First-principles data

## methylated a-SiO<sub>2</sub> (SiOCH model) with 2.8 Si-CH<sub>3</sub> and 1.4 OH per nm², reaction O-H* + Ru(dmbd)(CO)3 → O-Ru(CO)3(dmbd·H)* (Ru(dmbd)(CO)3 = tricarbonyl(2,3-dimethylbutadiene)ruthenium) at a full inhibitor layer of bis(dimethylamino)dimethylsilane (bound by SiMe2(NMe2)2 + H* → SiC4H12N* + C2H7N; 0.7 per nm²), 1.45 nm² cell, gas at 10 Pa
transition-state theory on HSE06-D3(BJ)//r2SCAN+rVV10 results
remark: not checked against measurements; one patch of a glass that a learned potential made; the slab may have a lower form; with estimated vibrations
log10 of the rate constant of the reaction from the adsorbed state in s⁻¹ (250 °C): -19.3

## β-Si3N4(0001) with 6.0 OH and 6.0 NH per nm², reaction N-H* + Mo(C6H6)2 → N-Mo(C6H6)(C6H6·H)*, 1.50 nm² cell, gas at 10 Pa
transition-state theory on HSE06-D3(BJ)//r2SCAN+rVV10 results
remark: r2SCAN+rVV10 missed its lab check on sticking probabilities; a higher saddle may lie on the way; a lower path may exist; from a constrained structure, not a true saddle; its electronic state is in doubt; the path was followed in a higher electronic state; the saddle may be that of another motion; the slab has a lower form; with estimated vibrations
log10 of the rate constant of the reaction from the adsorbed state in s⁻¹ (250 °C): -13.2

## amorphous HfO2 with 6.7 OH per nm², reaction O-H* + MoO2Cl2 → O-MoO2Cl* + HCl at a full inhibitor layer of butylphosphonic acid (bound by BuPO3H2 + OH* → PC4H10O3* + H2O; 3.3 per nm²), 1.19 nm² cell, gas at 10 Pa
transition-state theory on optB88-vdW//r2SCAN+rVV10 results
remark: not checked against measurements; one patch of a glass that a learned potential made; with estimated vibrations
log10 of the rate constant of the reaction from the adsorbed state in s⁻¹ (400 °C): 6.7

## clean W(110), reaction MoO2Cl2 → MoCl* + O* + O* + Cl* (in which further bonds part too), 1.13 nm² cell, gas at 10 Pa
transition-state theory on rev-vdW-DF2//r2SCAN+rVV10 results
remark: this method missed its lab check on sticking probabilities; a higher saddle may lie on the way; a lower path may exist; other bonds change too; the adsorbed molecule has a nearly broken bond; with estimated vibrations
log10 of the rate constant of the reaction from the adsorbed state in s⁻¹ (250 °C): 10.2

## amorphous Al<sub>2</sub>O<sub>3</sub> surface with an OH density of 7.2 nm⁻², reaction O-H* + Hf(MeCp)2Me2 → O-Hf(MeCp)Me2* + MeCpH (Hf(MeCp)2Me2 = dimethylbis(methylcyclopentadienyl)hafnium), 2.22 nm² cell, gas at 10 Pa
transition-state theory on HSE06-D3(BJ)//r2SCAN+rVV10 results
remark: r2SCAN+rVV10 missed its lab check on sticking probabilities; includes a surface proton's move; one patch of a glass that a learned potential made; the slab has a lower form; with estimated vibrations
log10 of the rate constant of the reaction from the adsorbed state in s⁻¹ (250 °C): 2.4